DFT results

| formula | symmetry | functional | remark | lattice thermal conductivity along a at 300 K by the Boltzmann equation in r2SCAN+U [W/(m K)] | lattice thermal conductivity along b at 300 K by the Boltzmann equation in r2SCAN+U [W/(m K)] | lattice thermal conductivity along c at 300 K by the Boltzmann equation in r2SCAN+U [W/(m K)] | lattice thermal conductivity in its best direction at 300 K by the Boltzmann equation in r2SCAN+U [W/(m K)] | mean lattice thermal conductivity with one isotope of each element at 300 K by the Boltzmann equation in r2SCAN+U [W/(m K)] |
|---|---|---|---|---|---|---|---|---|
| orthorhombic HfO3V | #33 | r2SCAN+U | without scattering by spins | 11.22 | 10.94 | 9.02 | 11.22 | 10.45 |
| hexagonal BMoO3 | #182 | r2SCAN+U | without scattering by spins | 26.99 | 26.99 | 29.84 | 29.84 | 30.03 |
| monoclinic NiO6SeZn2 | #15 | r2SCAN+U | without scattering by spins | 8.83 | 12.12 | 13.28 | 13.30 | 11.59 |
| monoclinic BCu3O5 | #14 | r2SCAN+U | without scattering by spins | 4.15 | 5.05 | 5.40 | 5.95 | 4.94 |